Simulation summary

tetragonal Ba2SrMg (P4/mmm)
functional: SevenNet-0 (machine-learned potential)
bulk modulus K: 14 GPa

trigonal TaNbCN (P3m1)
functional: PBEsol
bulk modulus K: 322 GPa

monoclinic MgAgInSeS2 (Cm)
functional: PBEsol
bulk modulus K: 57 GPa

trigonal TaNbC (P3m1)
functional: PET-OMAD-S (machine-learned potential)
bulk modulus K: 209 GPa